When kalsilite (KAlSiO4) (space group P63) (ε_biax = -1% in the (11-20) plane) is calculated with PBEsol, the calculated lowest direct bandgap is 4.634 eV.

We ran WC on Pb3HfNb2O9 (space group Cmmm) (ε_biax = +1% in the (100) plane) and found that its N(E) within ~0.4 eV of EF is 0.312 states/eV per atom, its total energy per atom referenced to zero strain is 1.781 meV atom⁻¹ and its mean in-plane normal stress in the tension-positive convention is 2.222 GPa.